Task: estimate the r2SCAN+SOC result for TaAlSeCl4 (space group C2).
Answer: mean electron effective mass 2.53 m_e